Calculated properties

In3Sc4N7 in I4/mmm, 38% unlike-species pairs, I4/mmm ordering / r2SCAN meta-GGA / ΔE vs. I4mm order: -2.613 meV atom⁻¹
LaTaSbO6 in P312 / vdW-DF-C09 / density of states within about 0.2 eV of the Fermi energy: 0.460 states/eV per atom
Cu2BeSiTeSe3 in Pm / r2SCAN meta-GGA / density of states within about 0.4 eV of the Fermi energy: 0.259 states/eV per atom
Ni3Pt5 in Cmmm / EAM (force field) / bulk modulus B0: 234 GPa
TaZrSTe3 in P3m1, +1.5% isotropic strain within the (0001) plane / r2SCAN+D3(BJ) / a-axis lattice constant: 3.789 angstrom / c-axis lattice parameter: 13.11 angstrom / density: 7.000 g/cm3 / average nearest-neighbour interatomic distance: 2.750 angstrom / shortest Te–X distance (X in the first shell): 2.832 angstrom / longest Te–X distance (X = first-shell neighbor): 2.872 angstrom
AlWO4 in I4_1/a / vdW-DF2 / density of states within about 0.4 eV of the Fermi energy: 0.474 states/eV per atom
Cu3Se2 in R32 / GGA-PBEsol (remark: without LO-TO splitting) / highest Γ-point phonon frequency: 217 cm^-1
AuCu5 in P21/m, on the lattice of AuZn5 / GGA-PBEsol / theoretical energy gap: 0.00 eV
C30H12O4 in P-1, pressurized to 8 GPa / r2SCAN+D3(BJ) / orientationally averaged effective hole mass (harmonic average): 0.906 m0
BaSbO3 in C2/m / PET-OMat-S (machine-learned potential) / V/N: 15.8 Å3/atom
SnLa4AsTe2 in P2/m, constrained to the La4GeAsTe2 lattice / r2SCAN meta-GGA / density of states within about 0.2 eV of the Fermi energy: 0.323 states/eV per atom
VRuLaSi2 in I-4m2 / AM05 / density of states within about 0.2 eV of the Fermi energy: 0.831 states/eV per atom / DOS spin polarization near EF: 64.56 % / maximum local spin moment: 0.601 μB